Computed values

BaF2 (111), reaction Ba(OCH3)* + F* → Ba vacancy + BaF(OCH3)(g) at a top Ba atom (originally bonded to 7 F), 1.48 nm² supercell | ωB97M-V//r2SCAN+rVV10 (remark: not checked against measurements) | desorption energy of the etch product: 6.04 eV
fluorinated α-Al2O3(0001) with 10.2×10¹⁴ F/cm², reaction Al(THF)* + 3 F* → Al vacancy + AlF3(THF)(g) at a top Al atom (originally bonded to 3 F and 3 O), 1.37 nm² supercell with the surface rebuilt | r2SCAN+rVV10 (remark: not checked against measurements; the surface has many rebuilt forms, and lower ones may exist) | desorption energy of the etch product: 5.31 eV
LaCl3(10-10), reaction La(OCH3)* + 2 Cl* → La vacancy + LaCl2(OCH3)(g) at a top La atom (originally bonded to 8 Cl), 1.96 nm² cell | r2SCAN+rVV10 (remark: not checked against measurements) | desorption energy of the etch product: 4.86 eV
MgF2(110), reaction Mg(acnac)2* → Mg vacancy + Mg(acnac)2(g) (acnac = 4-iminopent-2-en-2-olate) at a top Mg atom (originally bonded to 5 F), 1.58 nm² cell | HSE06-D3(BJ)//r2SCAN+rVV10 (remark: not checked against measurements; a state may be metastable) | desorption energy of the etch product: 4.09 eV
bare (-111) surface of monoclinic ZrO2, reaction Zr(SCH3)4* + 4 H* (on O) → Zr vacancy holding 4 H + Zr(SCH3)4(g) at a top Zr atom (originally bonded to 6 O), 1.33 nm² supercell | HSE06-D3(BJ)//r2SCAN+rVV10 (remark: not checked against measurements; a state may be metastable) | desorption energy of the etch product: 5.59 eV
fluorinated bixbyite Y2O3(111) with 3.1 F/nm², reaction Y(OCH3)2* + F* → Y vacancy + YF(OCH3)2(g) at a top Y atom (originally bonded to 3 O and 3 F), 1.94 nm² supercell | HSE06-D3(BJ)//r2SCAN+rVV10 (remark: not checked against measurements) | desorption energy of the etch product: 8.68 eV
β-PbF2 (111) facet, reaction Pb(TMEDA)* + 2 F* → Pb vacancy + PbF2(TMEDA)(g) (TMEDA = tetramethylethylenediamine) at a top Pb atom (originally bonded to 7 F), 1.35 nm² supercell | ωB97M-V//r2SCAN+rVV10 (remark: not checked against measurements; the vacancy's form may be peculiar to r2SCAN+rVV10) | desorption energy of the etch product: 2.58 eV
CoCl2 (10-14), reaction Co(NMe2)2* → Co vacancy + Co(NMe2)2(g) at a top Co atom (originally bonded to 5 Cl), 1.49 nm² supercell | RPBE//r2SCAN+rVV10 (remark: not checked against measurements; its electronic state is in doubt) | desorption energy of the etch product: 0.69 eV
CdF2(111), reaction Cd(acac)2* → Cd vacancy + Cd(acac)2(g) at a top Cd atom (originally bonded to 7 F), 1.50 nm² cell | rev-vdW-DF2//r2SCAN+rVV10 (remark: not checked against measurements) | desorption energy of the etch product: 2.85 eV
β-ZrF4 (100) facet, reaction Zr(CH3COO)2* + 2 F* → Zr vacancy + ZrF2(CH3COO)2(g) at a top Zr atom (originally bonded to 6 F), 1.54 nm² supercell | ωB97M-V//r2SCAN+rVV10 (remark: not checked against measurements) | desorption energy of the etch product: 4.84 eV
GaF3(01-12) at its fivefold site, reaction GaBr3* → Ga vacancy + GaBr3(g) at a top Ga atom (originally bonded to 5 F), 2.01 nm² supercell | HSE06-D3(BJ)//r2SCAN+rVV10 (remark: not checked against measurements; a state may be metastable) | desorption energy of the etch product: 2.14 eV
CuCl(110), reaction Cu(CF3COO)* → Cu vacancy + Cu(CF3COO)(g) at a top Cu atom (originally bonded to 3 Cl), 1.60 nm² cell | RPBE//r2SCAN+rVV10 (remark: not checked against measurements; the whole slab distorted, so it may not be the real surface) | desorption energy of the etch product: 1.28 eV
adsorbate-free Cu2O(111), reaction Cu(CF3COO)* + H* (on O) → Cu vacancy holding 1 H + Cu(CF3COO)(g) at a top Cu atom (originally bonded to 1 O), 1.24 nm² supercell | rev-vdW-DF2//r2SCAN+rVV10 (remark: not checked against measurements; its electronic state is in doubt) | desorption energy of the etch product: 3.47 eV
CoF2 (110), reaction Co(acac)2* → Co vacancy + Co(acac)2(g) at a top Co atom (originally bonded to 5 F), 1.25 nm² supercell | RPBE//r2SCAN+rVV10 (remark: not checked against measurements; another spin state is close in energy; crowded by its periodic images; its electronic state is in doubt) | desorption energy of the etch product: -1.29 eV
β-ZrF4(100) with one added ZrF4 unit, reaction Zr(tfac)3* + F* → ZrF(tfac)3(g) (tfac = trifluoroacetylacetonate) at the added Zr atom (originally bonded to 6 F), 1.54 nm² cell | rev-vdW-DF2//r2SCAN+rVV10 (remark: not checked against measurements; crowded by its periodic images) | desorption energy of the etch product: 2.15 eV
MnCl2 (10-14), reaction Mn(THF)* + 2 Cl* → Mn vacancy + MnCl2(THF)(g) at a top Mn atom (originally bonded to 5 Cl), 1.58 nm² supercell | ωB97M-V//r2SCAN+rVV10 (remark: not checked against measurements) | desorption energy of the etch product: 3.10 eV